crystal; symmetry; system; method; remark; result
(101) surface of α-cristobalite SiO₂ with 4.9 Q³ silanols/nm²; -; "band of the Si-O stretch of O bonded to Si and Zn (mixed with the Zn-O stretch of O bonded to Si and Zn; one mode per cell) at the reacting site before the step Zn-O-H* + HfCl4 → Zn-O-HfCl3* + HCl (earlier: ZnMe2 binds at O-H and loses Me as CH4, then H2O replaces the grafted group's Me with OH, releasing CH4), slab model with a cell area of 1.6 nm²"; r2SCAN+rVV10; such values missed their lab check in r2SCAN+rVV10; "harmonic wavenumber 1080 cm-1; harmonic wavenumber with D in place of H 1079 cm-1"
β-Si₃N₄(0001) covered with NH₂ (6.0 nm⁻²) and NH (6.0 nm⁻²); -; "band of the twist of NH2 bonded to Hf and Si (mixed with the rock of NH2 bonded to Hf and Si; the lower in wavenumber of 2 such; one mode per cell) at the reacting site after the step N-HfCl2(NH2)* + NH3 → N-HfCl(NH2)2* + HCl (earlier: HfCl4 binds at N-H and loses Cl as HCl, then NH3 replaces the grafted group's Cl with NH2, releasing HCl), slab model with a cell area of 1.5 nm²"; PBEsol; "such values missed their lab check in r2SCAN+rVV10; the product may have lower forms"; harmonic wavenumber 920 cm-1
HfO2; Pca21; C on O's site next to Mg on Hf's site, charge +2, at a 3-fold site of O, C1 symmetry, local vibrational mode: the 3rd highest of 3; r2SCAN; "its lab check passed, but had no case like this; may lie within the host's longitudinal optical band"; "harmonic wavenumber 804 cm-1; harmonic wavenumber (¹³C in place of ¹²C at the defect's C) 799 cm-1"
Si(110) surface with all other sites capped by H; -; band of the antisymmetric Ge-H stretch of GeH3 bonded to Ge (2 modes per cell) at the reacting site after the step Ge2H6(g) → Ge2H5* + H* (at two bonded surface atoms (bare Si and bare Si)), slab model with a cell area of 1.3 nm²; rev-vdW-DF2; the product may have lower forms; harmonic wavenumber (intensity-weighted mean) 2074 cm-1
wurtzite GaN; P63mc; B on Ga's site next to interstitial Ga, charge +1, Cs symmetry, local vibrational mode: the 2nd highest of 2, in a phonon gap; RPBE at r2SCAN's lattice; its lab check passed, but had no case like this; harmonic wavenumber 483 cm-1
hydroxylated monoclinic ZrO₂(-111) (bridging OH density 4.5 nm⁻²); -; band of the O-H stretch of OH bonded to two Zr (one mode per cell) at the reacting site after the step O-H* + HfCl4 → O-HfCl3* + HCl, slab model with a cell area of 1.3 nm²; PBEsol; "such values missed their lab check in r2SCAN+rVV10; the product may have lower forms"; harmonic wavenumber 3598 cm-1
a-InGaZnO₄ (6.9 OH/nm²); -; "band of the symmetric Si-Cl stretch of Cl bonded to Si (mixed with the skeletal bend at Si bonded to two Cl, O and Si; Si-Si stretch of Si bonded to three Cl and Si; the 3rd highest in wavenumber of 3 such; one mode per cell) at the reacting site after the step O-H* + Si2Cl6 → O-Si(SiCl3)Cl2* + HCl (SiCl3 = trichlorosilyl), slab model with a cell area of 1.2 nm²"; rev-vdW-DF2; "such values missed their lab check in r2SCAN+rVV10; one small patch, and a learned potential made the glass; the product may have lower forms"; harmonic wavenumber 353 cm-1
wurtzite AlN; P63mc; Y on Al's site next to interstitial N, charge +3, C1 symmetry, local vibrational mode: the highest of 2, mainly a stretch of N-N; r2SCAN; the structure may be metastable in r2SCAN; "harmonic wavenumber 1518 cm-1; harmonic wavenumber (¹⁵N in place of ¹⁴N at the defect's N) 1491 cm-1; harmonic wavenumber (¹⁵N in place of ¹⁴N at an N 1.25 Å from the defect's N) 1495 cm-1"